Simulation summary

MgCdZn2Te4 (No. 121) / DFT (LDA) / calculated Eg 1.07 eV
Mg8In (No. 139) / DFT (LDA) / calculated Eg 0.00 eV
NdNiSi3 (No. 107) / DFT-HSE06 / calculated Eg 0.00 eV
Co3Ga2B2 (No. 65) / r²SCAN+rVV10 / calculated Eg 0.00 eV
FeMn3B2 (Fmm2), +1% biaxial strain in the (001) plane / DFT-PBEsol / calculated Eg 0.00 eV
CaCuSb (No. 194), at the lattice parameters of CaCuAs / DFT-r2SCAN / calculated Eg 0.00 eV
Ba2CaSe3 (No. 164), at the lattice parameters of Ba2CaS3 / DD-RSH-CAM / calculated Eg 2.88 eV
Tl3Ga3SSe5 (No. 8) / HISS / calculated Eg 0.99 eV
CoAlSi (No. 129) / DFT-HSE06 / calculated Eg 0.00 eV
LaAuSe2 (Pnnm) / MN15 / calculated Eg 3.65 eV
AlB2PAs2 (No. 44) / DFT-PBEsol / calculated Eg 0.52 eV
tin (No. 63) / DFT (LDA) (remark: doubtful: the gap is so narrow that the bands may be crossed or inverted) / calculated Eg 0.08 eV [measured: Sn (α, Fd-3m): band gap 0.0 eV (300 K)]